formula	space group	system	theory	formation energy of a 5 nm particle, from slabs that a learned potential relaxed and DFT didn't [eV per atom]
tetragonal Na2RuRhGa4	P4/mmm, No. 123	face: (0 0 1)	PBEsol, with faces that a learned potential relaxed and DFT didn't	-0.118
tetragonal Ba4Al9	I4/mmm, No. 139	face: (0 0 1)	r2SCAN, with faces that a learned potential relaxed and DFT didn't	0.104
β-K2SO4-type Ba2SiO4	-	-	r2SCAN, with faces that a learned potential relaxed and DFT didn't	-3.149
tetragonal Na2ZnSn2As4	P-4m2, No. 115	-	r2SCAN+rVV10, with faces that a learned potential relaxed and DFT didn't	-0.210
monoclinic Ba6Hf3O10(O2)2	C2/c, No. 15	-	r2SCAN+rVV10, with faces that a learned potential relaxed and DFT didn't	-3.119
cubic Zr3SnC	Pm-3m, No. 221	-	r2SCAN, with faces that a learned potential relaxed and DFT didn't	-0.341
Ho8Mg5Ni6	P4/mbm	face: (0 0 1)	r2SCAN, with faces that a learned potential relaxed and DFT didn't	-0.074
tetragonal Na2CdGeO4	I-42m, No. 121	face: (0 0 1)	r2SCAN, with faces that a learned potential relaxed and DFT didn't	-1.635
tetragonal BaZrBi	I4/mmm, No. 139	face: (0 0 1)	r2SCAN+rVV10, with faces that a learned potential relaxed and DFT didn't	-0.469
orthorhombic CsAgHfTeSe2	Cmcm, No. 63	-	r2SCAN+rVV10, with faces that a learned potential relaxed and DFT didn't	-1.003
orthorhombic ScZr5GeN2Te	Pmmn, No. 59	-	PBEsol, with faces that a learned potential relaxed and DFT didn't	-1.047
BaLa2Fe2O7	I4/mmm	-	r2SCAN+U, with faces that a learned potential relaxed and DFT didn't	-2.744
3C-SiC	-	-	r2SCAN, with faces that a learned potential relaxed and DFT didn't	-0.006
monoclinic SrBi2O4	C2/m, No. 12	-	r2SCAN+rVV10, with faces that a learned potential relaxed and DFT didn't	-1.850
PbBiAlTiO6	P42/m	-	PBEsol, with faces that a learned potential relaxed and DFT didn't	-2.172
monoclinic KSc21Te32	P2/m, No. 10	-	r2SCAN+rVV10, with faces that a learned potential relaxed and DFT didn't	-1.297